Computed values

formula	space group	method	remark	energy of mixing from BaCaSnAs2 and BaCaSnP2 in the Cmc21 structure [meV/atom]
BaCaSnAsP	Cmc21	HSEsol	doubtful: it includes the strain energy of another functional's geometry	10.32